DFT results

* reaction Ru(C2H5)Cp(CO)2* → Ru(C2H5)Cp(CO)* + CO* on Ru(0001) precovered with 7.5 CO per nm², supercell area of 1.59 nm²: harmonic transition-state theory on optB88-vdW//rev-vdW-DF2 (remark: the same calculation in rev-vdW-DF2 missed its lab check on clean surfaces' barriers; may be too fast, as any rise to the separated fragments isn't counted) log10(kf/s⁻¹) at 200 °C 9.2, log10(kf/s⁻¹) at 300 °C 9.9, log10(kf/s⁻¹) at 400 °C 10.4, log10 of the reactive sticking probability at 300 °C, assuming no blocking by the layer 0.0
* H transfer from adsorbed HCOOH to the surface, leaving adsorbed HCOO, on Ir(111) already bearing 1.9 MeCp ligands per square nanometer, supercell area of 1.61 nm²: harmonic transition-state theory on rev-vdW-DF2 (remark: this method missed its lab check on clean surfaces' barriers) log10(kf/s⁻¹) at 200 °C 12.4, log10(kf/s⁻¹) at 300 °C 12.4, log10(kf/s⁻¹) at 400 °C 12.5, log₁₀(k_−1/s⁻¹), reverse step, per site with θ = 1 for each reacting adsorbate, T = 300 °C 7.2
* SiH3N(CH3)2_ad → N(CH3)2_ad + SiH3_ad on Co-precovered CoSi2(111) (Si-term., 5.4 Co_ad/nm²), supercell area of 1.12 nm²: harmonic transition-state theory on optB88-vdW//rev-vdW-DF2 (remark: the same calculation in rev-vdW-DF2 missed its lab check on clean surfaces' barriers; an adsorbed state may be short-lived; it may split as it lands; may be too fast, as any rise to the separated fragments isn't counted) log10(kf/s⁻¹) at 200 °C -0.5, log10(kf/s⁻¹) at 300 °C 2.0, log10(kf/s⁻¹) at 400 °C 3.8
* reaction Mo(EtCp)* → Mo* + (EtCp)* on Mo(110): harmonic transition-state theory on r²SCAN+rVV10//rev-vdW-DF2 (remark: the same calculation in rev-vdW-DF2 missed its lab check on barriers; an adsorbate's ring lies on the surface, and has nearly left its metal) log10(kf/s⁻¹) at 200 °C 9.1, log10(kf/s⁻¹) at 300 °C 9.8, log10(kf/s⁻¹) at 400 °C 10.3
* H loss from cyclo[C(CH2CH3)CH2CH2CH2CH]* to the surface, giving cyclo[C(CH2CH3)CH2CH2CHCH]* + H*, on Rh(100): harmonic transition-state theory on RPBE//rev-vdW-DF2 (remark: the reactant is unbound in this method, so this means little) log10(kf/s⁻¹) at 200 °C 10.4, log10(kf/s⁻¹) at 300 °C 10.9, log10(kf/s⁻¹) at 400 °C 11.3